rev-vdW-DF2//PBE0-D3(BJ) predicts that the gas-phase reaction Al(CH3CH(CH2)CH3)2(iPr-amd) → Al(CH3CH(CH2)CH3)2 + iPr-amd (iPr-amd: N,N'-diisopropylacetamidinate) (remark: not checked against measurements) has a ΔH<sub>rxn</sub> at 298 K of 481.2 kJ mol⁻¹.
ωB97M(2)//PBE0-D3(BJ) gives the gas-phase reaction WO2F2 + H2 → WO2HF + HF (remark: not checked against measurements) a heat of reaction at 298 K (ΔH, negative if exothermic) of 111.7 kJ mol⁻¹.